First-principles data

According to GFN1-xTB (tight binding), CuPt-ordered Ga2PAs (+2.25% biaxial strain in (0001), no Poisson relaxation) has a lowest optical phonon at the zone centre (negative if imaginary) of 60.82 cm⁻¹. According to PBEsol, cubic MgPb2TeO6 (+1.5% biaxial strain in (001), no Poisson relaxation) has a lowest optical phonon at the zone centre (negative if imaginary) of -124.6 cm⁻¹.